Calculated properties

SnGeSi2O8 (Pmmm), +2% biaxial strain in the (001) plane / PBEsol / maximum first-shell Si–neighbour separation r_max 1.927 Å / strain component in the direction normal to (001) -0.580 %
LuScSi2O7 (No. 5), (010)-plane biaxial strain: -0.8% / PBEsol / maximum first-shell Si–neighbour separation r_max 1.641 Å / strain component in the direction normal to (010) 0.883 %
SnGe3Si2N8 (Pm), +1.5% biaxial strain in the (001) plane / LDA / maximum first-shell Si–neighbour separation r_max 1.828 Å / strain component in the direction normal to (001) -0.998 %
Cs2SiP2 (No. 72) / PBEsol / maximum first-shell Si–neighbour separation r_max 2.280 Å
Ge2SiN4 (No. 6), uniaxial [010] strain of -1% / LDA / maximum first-shell Si–neighbour separation r_max 1.767 Å / mean transverse strain ε_trans 0.211 %
Sn2GeSiO8 (No. 44), (001)-plane biaxial strain: -3.6% / PBE / maximum first-shell Si–neighbour separation r_max 1.887 Å / strain component in the direction normal to (001) 2.389 %
TiZr2TaSi4 (Pmm2), +1.6% uniaxial strain along [010] / PBE / maximum first-shell Si–neighbour separation r_max 3.102 Å / mean transverse strain ε_trans -0.704 %
WMo3Si8 (No. 12), (001)-plane biaxial strain: +1.6% / r2SCAN / maximum first-shell Si–neighbour separation r_max 2.673 Å / strain component in the direction normal to (001) -0.655 %
HfGeSi2O8 (Imm2), -1% biaxial strain in the (001) plane / PBEsol / maximum first-shell Si–neighbour separation r_max 1.973 Å / strain component in the direction normal to (001) 0.617 %
TiPdSi2 (No. 26), (010)-plane biaxial strain: -2% / PBE / maximum first-shell Si–neighbour separation r_max 3.017 Å / strain component in the direction normal to (010) 2.932 %
RuCo4Si10 (No. 12), under an applied pressure of 2 GPa / PBE / maximum first-shell Si–neighbour separation r_max 2.853 Å / volumetric change -1.142 %
Li2CdSiO4 (C2/m), +1.2% biaxial strain in the (001) plane / PBEsol / maximum first-shell Si–neighbour separation r_max 1.901 Å / strain component in the direction normal to (001) -0.632 %
SnSiO4 (No. 3), (100)-plane biaxial strain: +1.6% / PBEsol / maximum first-shell Si–neighbour separation r_max 1.662 Å / strain component in the direction normal to (100) -1.118 %
HfTi3Si2Ge2 (No. 6), under an applied pressure of 4.5 GPa / PBEsol / maximum first-shell Si–neighbour separation r_max 2.888 Å / volumetric change -2.850 %
HfTi3Si4 (Pmn21) / LDA / maximum first-shell Si–neighbour separation r_max 2.872 Å
Ge2Si3 (No. 44), uniaxial [001] strain of +0.5% / r2SCAN / maximum first-shell Si–neighbour separation r_max 2.402 Å / mean transverse strain ε_trans -0.123 %
WSiC2 (No. 6), uniaxial [010] strain of +1.5% / PBE / maximum first-shell Si–neighbour separation r_max 1.986 Å / mean transverse strain ε_trans -0.409 %
C54-titanium disilicide, under an applied pressure of 12 GPa / PBEsol / maximum first-shell Si–neighbour separation r_max 2.698 Å / volumetric change -6.587 %
MnP-type nickel monosilicide (No. 62), under an applied pressure of 5 GPa / PBEsol / maximum first-shell Si–neighbour separation r_max 2.635 Å / volumetric change -2.561 %
ZrTi2VSi4 (No. 47) / r2SCAN / maximum first-shell Si–neighbour separation r_max 2.963 Å
Ta2NbSi6 (C222) / r2SCAN / maximum first-shell Si–neighbour separation r_max 2.841 Å
open-framework silicon (Si24), (100)-plane biaxial strain: -1.5% / PBEsol / maximum first-shell Si–neighbour separation r_max 2.364 Å / strain component in the direction normal to (100) 0.829 %
Ti3VSi4 (Pmmm), -1.2% uniaxial strain along [100] / PBEsol / maximum first-shell Si–neighbour separation r_max 2.852 Å / mean transverse strain ε_trans 0.440 %
PtNiSi2 (No. 26) / r2SCAN / maximum first-shell Si–neighbour separation r_max 2.743 Å
GeSi2 (Cm), +1.5% uniaxial strain along [001] / PBE / maximum first-shell Si–neighbour separation r_max 2.455 Å / mean transverse strain ε_trans -0.357 %
CoNiGeSi (No. 26) / PBE / maximum first-shell Si–neighbour separation r_max 2.739 Å
IrCoSi2 (No. 4), uniaxial [001] strain of -1.2% / PBE / maximum first-shell Si–neighbour separation r_max 2.938 Å / mean transverse strain ε_trans 0.457 %
MoIrSiGe (Pmm2), at 3 GPa / r2SCAN / maximum first-shell Si–neighbour separation r_max 3.072 Å / volumetric change -1.228 %
TiNbSi4 (No. 22), (010)-plane biaxial strain: -3.6% / PBE / maximum first-shell Si–neighbour separation r_max 3.226 Å / strain component in the direction normal to (010) 1.210 %
CoPd3Ge2Si2 (Pm), at 3 GPa / r2SCAN / maximum first-shell Si–neighbour separation r_max 2.690 Å / volumetric change -1.782 %
CuGaSiO4 (Cc), +1% biaxial strain in the (001) plane / r2SCAN / maximum first-shell Si–neighbour separation r_max 1.692 Å / strain component in the direction normal to (001) -0.642 %
ZrSiC2 (Cm), at 6 GPa / PBE / maximum first-shell Si–neighbour separation r_max 2.009 Å / volumetric change -3.104 %